DFT results

## diamond cubic Si [Fd-3m, #227], C-Al pair (C_Si–Al_Si), charge -1, C3v symmetry, local vibrational mode: the 2nd highest of 2
RPBE at r2SCAN's lattice results
harmonic mode frequency ω (64-site supercell, Brillouin zone sampled at one point): 580 cm^-1